MACE-MPA-0 (machine-learned potential) gives ordered In0.5Ga0.5As0.5Sb0.5 in R3m (under biaxial strain of +2% in the (10-10) plane) an energy relative to the unstrained cell of 5.787 meV/atom and a mean in-plane stress, positive in tension of 1.524 GPa.
r²SCAN+D3(BJ) gives ordered InTe0.5Se0.5 in P-6m2 (under biaxial strain of +3% in the (0001) plane) an energy relative to the unstrained cell of 12.42 meV/atom and a mean in-plane stress, positive in tension of 1.889 GPa.
GGA-PBE gives NaLiTa2O6 in R32 (+4.5% uniaxial strain along [1-100]) an energy relative to the unstrained cell of 14.65 meV/atom and a uniaxial stress, positive in tension of 8.460 GPa.
DFT-LDA predicts that ordered Zr0.5Ti0.5Cl4 in P2 (under biaxial strain of +1.5% in the (001) plane) has an energy relative to the unstrained cell of 0.500 meV/atom and a mean in-plane stress, positive in tension of 0.648 GPa.
PET-OMat-S (machine-learned potential) gives AuRbC2N2 in R-3 (under biaxial strain of +1.6% in the (0001) plane) an energy relative to the unstrained cell of 0.321 meV/atom and a mean in-plane stress, positive in tension of 0.123 GPa.
DFT-LDA predicts that CdO in F-43m (+1% biaxial strain in the (110) plane) has an energy relative to the unstrained cell of 1.079 meV/atom and a mean in-plane stress, positive in tension of 1.109 GPa.
Tersoff (force field) gives Ge4Si3 in R3m (under biaxial strain of -1.2% in the (0001) plane) an energy relative to the unstrained cell of 3.816 meV/atom and a mean in-plane stress, positive in tension of -2.440 GPa.
MACE-MPA-0+D3(BJ) (machine-learned potential) gives hexagonal-diamond germanium (under biaxial strain of -1.6% in the (10-10) plane) an energy relative to the unstrained cell of 6.439 meV/atom and a mean in-plane stress, positive in tension of -2.847 GPa.